First-principles data

| Formula | Symmetry | Functional | Result |
|---|---|---|---|
| Rb6BiSb | P-6m2, hexagonal | r²SCAN + spin-orbit coupling | valence-band spin splitting 38 meV; spin-splitting coefficient αVB 0.20 eV Å; spin-splitting energy ΔE (CB) 0.00 meV |
| Ca2(CN2)F2 | P-3m1 | r²SCAN + spin-orbit coupling | valence-band spin splitting 0.00 meV; spin-splitting coefficient αVB 0.00 eV Å; spin-splitting energy ΔE (CB) 0.00 meV; spin-splitting parameter α of the conduction band 0.00 eV Å |